With r²SCAN on HSE06 geometries, we obtain for C on O's site in HfO2 (space group Pca21) (charge -1, spin 1/2, on the O site with 4 Hf at a mean 2.18 Å, about C1 symmetry, nucleus: Hf with 6 O at 2.04 to 2.28 Å and 1 C at 2.19 Å, 2.19 Å from the atom with the most spin) (remark: the electron may be partly the host's own; the isotropic part lacks core polarization) a ¹⁷⁷Hf isotropic hyperfine parameter a_iso of 55.7 MHz and an axial part (A∥ − A_iso)/2 of the ¹⁷⁷Hf hyperfine tensor of 7.18 MHz.